{"compound": "scheelite-type BaWO4", "space_group": "I41/a", "system": "temperature: 300", "expt.": "thermal conductivity 3 W/(m K) (single crystal, 298 K)", "method": "Boltzmann equation in the hybrid HSE06", "mean phonon thermal conductivity at 300 K from Boltzmann transport with the HSE06 hybrid functional [W m⁻¹ K⁻¹]": 2.12, "lowest principal lattice thermal conductivity (LTC) at 300 K from an HSE06 phonon BTE calculation [W m⁻¹ K⁻¹]": 1.94, "max/min LTC anisotropy at 300 K (DFT-HSE06 + BTE)": 1.14, "HSE06 mean relative line width of the phonon modes at 300 K from the Peierls-Boltzmann equation [%]": 2.65, "fractional contribution of the wave-like channel to κph at T = 300 K (BTE, HSE06 force constants) [%]": 9.94}